Task: estimate the r2SCAN+D3(BJ) result for monoclinic H3PO4 (phosphoric acid) (Cm) (at p = 2 GPa) (remark: doubtful).
Answer: mh* (harmonic average over directions) 2.684 m0

Q: What does LAK give for tetragonal Ga2S2Te (I4_1md) ([100] axis strained by +1%, remaining dimensions unchanged)?
A: The mh* (harmonic average over directions) is 1.725 m0.

Q: What does hybrid DFT (HSE06) give for Rh7Zn (Fm-3m)?
A: The Poisson's ratio (Voigt–Reuss–Hill average) is 0.276, the polycrystalline longitudinal elastic wave velocity vl is 6.122 km/s, the transverse elastic wave velocity in the polycrystal is 3.406 km/s and the θD from elastic constants is 474.5 K.

Task: estimate the HISS result for trigonal VFeGaC (P-3m1).
Answer: magnetization M 0.56 μB/atom